[RPBE on rescaled rev-vdW-DF2 geometries] Nb in place of one Al atom 4.4 Å below the Al/Ir-terminated IrAl(110) surface (remark: the same calculation in rev-vdW-DF2 missed its lab check on pure metals): E_sub (Nb replacing Al, solid Nb and Al as references) = 1.54 eV
[RPBE on rescaled rev-vdW-DF2 geometries] single Pt-for-Ni substitution 1.7 Å under the mixed Ni–Si termination of NiSi(111), lattice parameters b < a < c (remark: the same calculation in rev-vdW-DF2 missed its lab check on pure metals): substitution energy ΔE_sub (Pt source: solid Pt, Ni sink: bulk ferromagnetic Ni) = -0.34 eV, ΔE_seg (this site minus the equivalent site at 4.0 Å depth) = -0.08 eV
[BEEF-vdW on rescaled rev-vdW-DF2 geometries] B-substituted Ta(110) (one host atom replaced in the top layer), off-site relaxation of B (remark: the same calculation in rev-vdW-DF2 missed its lab check on pure metals): substitution energy of B for Ta (B referenced to gas-phase BH3 minus 3/2 H2, Ta to solid Ta) = -0.32 eV, ΔE_seg (this site minus the equivalent site at 4.6 Å depth) = -1.26 eV
[DFT-r2SCAN] substitutional molybdenum on an niobium site in a-NbN, mean value over the sites sampled (remark: not checked against measurements; a learned potential made the glass): E_sub with μ_Mo and μ_Nb set to the bulk elements = 1.36 eV
[r2SCAN+rVV10 on rescaled rev-vdW-DF2 geometries] Ru in place of one Si atom 3.2 Å below the Si-terminated Mo3Si(110) surface (remark: the same calculation in rev-vdW-DF2 missed its lab check on pure metals): E_sub (Ru replacing Si, solid Ru and Si as references) = 1.91 eV
[RPBE on rescaled rev-vdW-DF2 geometries] Ta_Cu defect 2.1 Å below the Cu(111) surface (remark: the same calculation in rev-vdW-DF2 missed its lab check on pure metals): E_sub (Ta replacing Cu, solid Ta and Cu as references) = 1.21 eV, ΔE_seg (this site minus the equivalent site at 4.1 Å depth) = 0.05 eV
[r2SCAN+rVV10 on rescaled rev-vdW-DF2 geometries] W substituting for one Ru atom in the top layer of the Al/Ru-terminated RuAl(110) surface (remark: the same calculation in rev-vdW-DF2 missed its lab check on pure metals; the slab may have a lower magnetic state): E_sub (W replacing Ru, solid W and Ru as references) = 1.02 eV, ΔE_seg (this site minus the equivalent site at 4.2 Å depth) = -0.31 eV
[DFT-r2SCAN] substitutional molybdenum on an tungsten site in a-W36Si14N50, mean value over the sites sampled (remark: not checked against measurements; a learned potential made the glass): E_sub with μ_Mo and μ_W set to the bulk elements = -0.34 eV